Within DFT (r2SCAN), a neutral Ag-on-Cs antisite in Cs2AgBiF6 (Fm-3m) (30-atom cell, from the pure elements) is found to have a defect formation energy of 4.35 eV.
Within PW91, the (001) surface of beta-iron monoboride (Pnma) (9.9 Å slab) is found to have a density of states within about 0.2 eV of the Fermi level of 0.659 states/eV per atom, a spin polarisation near the Fermi level of -46.49 % and a largest spin moment on one atom of 2.214 μB.
Ge2AsP (Cm) was studied in DFT (LDA) (remark: doubtful: it includes the strain energy of another functional's geometry), where its energy of formation equals -0.01 eV per atom.
A (0001) film of vanadium disilicide (VSi2) (around 11 angstroms thick, outermost vanadium swapped out for titanium) was studied in DFT (LDA) (remark: doubtful), where its theoretical band gap equals 0.00 eV.